DFT results

r2SCAN predicts that a Pb-for-Sb substitution in AgCuSb (P4/nmm, No. 129) (1 in 8) has a density of states within about 0.4 eV of the Fermi energy of 0.308 states/eV per atom.
HSE06 predicts that a Zn-for-Ga substitution in KGaSb$_{4}$ (Pnma, No. 62) (1 in 8) has a calculated E$_{LUMO}$ − E$_{HOMO}$ of 0.000 eV.
r²SCAN+D3(BJ) gives Sc6ZnCd4Si (Amm2) a density of states within about 0.4 eV of the Fermi energy of 0.716 states/eV per atom and a ΔE$_{mix}$ vs. Cmmm Sc$_{6}$Zn$_{5}$Si and Cmmm Sc$_{6}$Cd$_{5}$Si of 19.08 meV atom⁻¹.
HSE06 gives a (001) film of CrAl2 (about 12 Å thick, with Ga for the outermost Al) a calculated band gap E$_{g}$ of 0.00 eV.
rVV10 gives a Sb-for-S substitution (site 2 of 2) in SeS (P2$_{1}$2$_{1}$2$_{1}$, No. 19) (1 in 16) a unit cell dimension a of 6.727 angstrom, a length of lattice vector b of 7.500 angstrom, a cell length c of 8.475 angstrom, a ⟨d$_{NN}$⟩ (dopant site, 2-fold coordination) of 2.667 angstrom and a relative change in volume per atom of 1.653 %.
HSE06 gives a Ti-for-Sc substitution in ScAg$_{2}$CoF$_{7}$ (Imma, No. 74) (1 in 4) (remark: not the ground state) a net spin magnetization integrated over the cell of 13 μB and a maximum site-projected spin moment of 2.784 μB.
WC gives a Zr-for-La substitution in BaLaAlS$_{4}$ (P2$_{1}$/m, No. 11) (1 in 4) (remark: doubtful: the moment doesn't fit the electron count, so bands are partly filled on this k-mesh) a net spin magnetization integrated over the cell of 0.556 μB and a maximum site-projected spin moment of 0.310 μB.
MS2 predicts that HfGeO$_{4}$ (I4$_{1}$/amd, No. 141) has an average electron effective mass of 0.44 m_0.
r2SCAN gives a (010) film of Pd5Ag (about 12 Å thick, with Ni for the outermost Pd) a density of states within about 0.2 eV of the Fermi energy of 0.783 states/eV per atom, a degree of spin polarisation around E$_{F}$ of -43.26 % and a maximum site-projected spin moment of 1.114 μB.
r2SCAN predicts that the Hf$_{2}$Co$_{2}$Au(100) surface (P4/mbm, No. 127) (10.4 Å film) has a density of states within about 0.2 eV of the Fermi energy of 0.979 states/eV per atom.
r²SCAN+rVV10 predicts that a neutral W vacancy defect in h-WO$_{3}$ (P6$_{3}$/mcm, No. 193) (24-atom cell) has a net spin magnetization integrated over the cell of 4 μB and a maximum site-projected spin moment of 0.807 μB.
r2SCAN gives an Ag-for-Rh substitution in primitive tetragonal YRh$_{4}$B$_{4}$ (12.5% Ag) a unit cell dimension a of 5.327 angstrom, a cell length c of 7.494 angstrom, a ⟨d$_{NN}$⟩ (dopant site, 5-fold coordination) of 2.333 angstrom and a relative change in volume per atom of 1.726 %.